RaBaZnN2 (space group P4/mmm) by hybrid DFT (HSE06) → theoretical minimum vertical gap between the valence and conduction bands 1.10 eV, theoretical energy gap including spin-orbit interaction 0.84 eV
SrAg2GeSe4 (space group I222) by r2SCAN+rVV10 → theoretical minimum vertical gap between the valence and conduction bands 0.24 eV
Li2WO4 (space group I41/amd) by hybrid DFT (HSE06) → theoretical minimum vertical gap between the valence and conduction bands 5.69 eV, theoretical energy gap including spin-orbit interaction 5.52 eV [experiment: Li2WO4 (R-3): optical gap 3.5 eV (indirect-transition Tauc fit, Kubelka-Munk Tauc plot)]
HgSb2S4 (space group C2/m) by hybrid DFT (HSE06) → theoretical minimum vertical gap between the valence and conduction bands 2.01 eV
RbHSeO3 (space group P-1) by hybrid DFT (HSE06) → theoretical minimum vertical gap between the valence and conduction bands 5.96 eV
Na2SbAsSe4 (space group P-1) by hybrid DFT (HSE06) → theoretical minimum vertical gap between the valence and conduction bands 1.46 eV
BaAgP3O9 (space group P2_12_12_1) by hybrid DFT (HSE06) → theoretical minimum vertical gap between the valence and conduction bands 5.15 eV
Rb2UTiO6 (space group R3m) by hybrid DFT (HSE06) → theoretical minimum vertical gap between the valence and conduction bands 3.53 eV, theoretical energy gap including spin-orbit interaction 3.15 eV